SCAN+rVV10 run on CuFeO₄Sr₂ [Amm2], 1:1 superlattice finished: DOS near EF (about ±0.4 eV) = 0.129 states/eV per atom, spin polarisation near the Fermi level = 0.78 %, largest local magnetic moment (spin contribution) = 3.320 μB
r²SCAN run on Ni₈VW [Pmmn], 2:2 superlattice finished: formation energy from the elements = -0.02 eV per atom